| compound | space group | functional | remark | net magnetic moment [μB/atom] |
|---|---|---|---|---|
| ordered Mg$_{0.5}$Zn$_{0.5}$O | P3m1 | HSE06 | - | 0.00 |
| KBa7Bi4Sc4O24 | P-43m | r²SCAN | - | 0.00 |
| Nb3Ge2 | P4/mbm | r²SCAN | - | 0.00 |
| Si$_{2}$OCl$_{6}$ | C2/c | r2SCAN+rVV10 | - | 0.00 |
| Mg$_{6}$ScZr$_{5}$N$_{12}$ | P2/c | r²SCAN | - | 0.00 |
| Sr$_{5}$AgAs$_{3}$ | P6$_{3}$/mcm | HSE06 | - | 0.00 |
| LiMgFeCr2VO8 | C2/m | r²SCAN | the magnetic order is undecided | 0.00 |
| RbCdSF | P6$_{3}$mc | r2SCAN+rVV10 | - | 0.00 |